DFT results

rev-vdW-DF2 predicts that Mo(NH)(CO)₂* → MoN(CO)₂* + H* on the Mo/N-terminated β-Mo₂N(001) surface (remark: this method puts whole depositions too far uphill) has a reaction energy with each species adsorbed separately of 0.01 eV.